Within PBEsol, CdK$_{2}$Sb$_{2}$Sr (P$\bar{4}$m2) is found to have an E$_{form}$ of -0.59 eV per atom.

Within r²SCAN, C$_{4}$CrV$_{2}$Zr (R3m) is found to have an E$_{form}$ of -0.45 eV per atom.

Within PBEsol, CrRu$_{2}$Y$_{2}$ (Immm) is found to have an E$_{form}$ of -0.14 eV per atom.

Within PBEsol, AsGaInSb (P3m1) is found to have an E$_{form}$ of -0.16 eV per atom.

PtCo4Ni3 (Pmm2) was studied in PBEsol, where its E$_{form}$ equals 0.00 eV per atom.

CaCu$_{2}$MgSb$_{2}$ (P$\bar{3}$m1) was studied in optPBE-vdW, where its E$_{form}$ equals -0.45 eV per atom.

C$_{2}$N$_{2}$Ti$_{3}$V (R$\bar{3}$m) was studied in r²SCAN, where its E$_{form}$ equals -1.42 eV per atom.

O$_{12}$UY$_{6}$ (R$\bar{3}$) was studied in MACE-MPA-0+D3(BJ) (machine-learned potential), where its E$_{form}$ equals -3.76 eV per atom.

Within r²SCAN, F$_{5}$FrMnTl (Pmmm) is found to have an E$_{form}$ of -2.72 eV per atom.

Al$_{2}$Ga$_{2}$P$_{3}$Sb (R3m) was studied in MS-B86bl, where its E$_{form}$ equals -0.36 eV per atom.

Within BEEF-vdW, NbTaW$_{6}$ (Amm2) (remark: doubtful: it includes the strain energy of another functional's geometry) is found to have an E$_{form}$ of -0.07 eV per atom.

AgAu$_{4}$Sn$_{3}$Sr$_{2}$ (P$\bar{4}$m2) was studied in LDA (remark: doubtful: it includes the strain energy of another functional's geometry), where its E$_{form}$ equals -0.56 eV per atom.